Calculated properties

At the r2SCAN+rVV10 level, MoSeTe on WTe2 shows an interlayer binding energy of 17.3 meV/Å², an interlayer spacing of 3.92 Å and an interfacial dipole of -0.0161 eV.

At the r2SCAN+rVV10 level, a BiITe/SnS2 van der Waals heterostructure shows an interlayer binding energy of 11.9 meV/Å², an interlayer spacing of 3.49 Å and an interfacial dipole of -0.0838 eV.

At the r2SCAN+rVV10 level, a WTeSe/MoxW1−xS2 (x = 0.5) van der Waals heterostructure shows an interlayer binding energy of 17.7 meV/Å², an interlayer spacing of 3.48 Å and an interfacial dipole of -0.0130 eV.

According to r2SCAN+rVV10, a MoTe2/PtSeTe van der Waals heterostructure has an interlayer binding energy of 15.6 meV/Å², an interlayer spacing of 3.87 Å and an interfacial dipole of -0.0617 eV.

According to r2SCAN+rVV10, an YOBr/BiOBr van der Waals heterostructure has an interlayer binding energy of 10.6 meV/Å², an interlayer spacing of 3.47 Å and an interfacial dipole of -0.0158 eV.

According to r2SCAN+rVV10, a MoSe2/SnS van der Waals heterostructure has an interlayer binding energy of 19.6 meV/Å², an interlayer spacing of 3.38 Å and an interfacial dipole of 0.0728 eV.

At the r2SCAN+rVV10 level, a LaOCl/ZrSe2 van der Waals heterostructure shows an interlayer binding energy of 11.3 meV/Å², an interlayer spacing of 3.35 Å and an interfacial dipole of -0.0918 eV.

According to r2SCAN+rVV10, LaOBr on PtSeTe has an interlayer binding energy of 11.3 meV/Å², an interlayer spacing of 3.64 Å and an interfacial dipole of -0.113 eV.

At the r2SCAN+rVV10 level, a CaFI/MoSeS van der Waals heterostructure shows an interlayer binding energy of 12.8 meV/Å², an interlayer spacing of 3.62 Å and an interfacial dipole of -0.108 eV.

At the r2SCAN+rVV10 level, a SnS/WSi2N4 van der Waals heterostructure shows an interlayer binding energy of 17.8 meV/Å², an interlayer spacing of 3.42 Å and an interfacial dipole of 0.226 eV.

According to r2SCAN+rVV10, ZrS2 on ZrSeS has an interlayer binding energy of 13.5 meV/Å², an interlayer spacing of 3.30 Å and an interfacial dipole of 0.00902 eV.

According to r2SCAN+rVV10, a HfS2/WSTe van der Waals heterostructure (remark: unreliable, as it has next to no gap) has an interlayer binding energy of 16.8 meV/Å², an interlayer spacing of 3.62 Å and an interfacial dipole of 0.638 eV.

At the r2SCAN+rVV10 level, a GaTe/PtSe2 van der Waals heterostructure shows an interlayer binding energy of 12.9 meV/Å², an interlayer spacing of 3.67 Å and an interfacial dipole of -0.125 eV.

At the r2SCAN+rVV10 level, BN on HfS2 shows an interlayer binding energy of 15.4 meV/Å², an interlayer spacing of 3.40 Å and an interfacial dipole of -0.144 eV.

At the r2SCAN+rVV10 level, a BiOCl/In2Se3-down van der Waals heterostructure shows an interlayer binding energy of 11.2 meV/Å², an interlayer spacing of 3.40 Å and an interfacial dipole of -0.0334 eV.

According to r2SCAN+rVV10, an antimonene/BiTeCl van der Waals heterostructure (remark: unreliable, as it has next to no gap) has an interlayer binding energy of 9.83 meV/Å², an interlayer spacing of 3.52 Å and an interfacial dipole of -0.137 eV.

At the r2SCAN+rVV10 level, an YOI/WSeTe van der Waals heterostructure shows an interlayer binding energy of 13.4 meV/Å², an interlayer spacing of 3.93 Å and an interfacial dipole of -0.0935 eV.

According to r2SCAN+rVV10, a WTeSe/MoSSe van der Waals heterostructure has an interlayer binding energy of 17.6 meV/Å², an interlayer spacing of 3.53 Å and an interfacial dipole of 0.0101 eV.

At the r2SCAN+rVV10 level, a WSe2/MoSe2 van der Waals heterostructure shows an interlayer binding energy of 17.4 meV/Å², an interlayer spacing of 3.55 Å and an interfacial dipole of -0.0454 eV.

According to r2SCAN+rVV10, a WSSe/MoSe2 van der Waals heterostructure has an interlayer binding energy of 17.5 meV/Å², an interlayer spacing of 3.54 Å and an interfacial dipole of -0.0316 eV.

According to r2SCAN+rVV10, a PtSeS/PtTeSe van der Waals heterostructure has an interlayer binding energy of 15.5 meV/Å², an interlayer spacing of 3.27 Å and an interfacial dipole of 0.0809 eV.

According to r2SCAN+rVV10, a LaOBr/HfNBr van der Waals heterostructure has an interlayer binding energy of 11.7 meV/Å², an interlayer spacing of 3.52 Å and an interfacial dipole of -0.000674 eV.

According to r2SCAN+rVV10, MgPSe3 on WSe2 has an interlayer binding energy of 14.5 meV/Å², an interlayer spacing of 3.57 Å and an interfacial dipole of -0.0459 eV.

According to r2SCAN+rVV10, a ZrSe2/MoxW1−xS2 (x = 0.25) van der Waals heterostructure has an interlayer binding energy of 15.6 meV/Å², an interlayer spacing of 3.42 Å and an interfacial dipole of 0.0410 eV.